Computed values

triclinic MgVO3 (P-1) by r2SCAN => mass density 4.10 g/cm3, decomposition energy (negative if stable) 24 meV atom⁻¹, crystal binding energy relative to isolated atoms 5.77 eV per atom